First-principles data

Within r2SCAN+rVV10, antipolar orthorhombic (Pbca) HfO2 with La on 6.25% of the cation sites and compensating vacancies on 1.56% of the O sites (clamped to the polar phase's (001) plane at +1% biaxial strain, in its own lowest orientation, one quasi-random Hf30La2O63 cell) is found to have an average Bader charge of La of 2.14 e, an average Bader charge of Hf of 2.73 e and an average Bader charge of O of -1.37 e.
ZrO₂:La (Pca2₁, 12.5% cation-site substitution, 3.12% of O sites vacant for charge balance) (lattice-matched to the polar phase's (001) plane under +2% biaxial strain, own minimum-energy orientation, cation disorder from a single Zr₂₈La₄O₆₂ SQS) was studied in r2SCAN+rVV10 (remark: the best-oriented polar phase is strongly distorted), where its average Bader charge of La equals 2.16 e, its average Bader charge of Zr equals 2.68 e and its average Bader charge of O equals -1.35 e.